Within r²SCAN+rVV10 shifted to the HSE06 gap, orthorhombic NbF5 (niobium pentafluoride) (space group Pmc2_1, orthorhombic) is found to have a n_a(589 nm) of 1.53, an index of refraction for b-polarized light (589 nm) of 1.53 and a refractive index along the c axis at 589 nm of 1.54. Within r²SCAN+U, orthorhombic CrRhO4 (space group Cmmm, orthorhombic) is found to have an average Bader volume of Cr of 7.0 Å³, an average Bader volume of Rh of 10.4 Å³ and an average Bader volume of O of 10.6 Å³.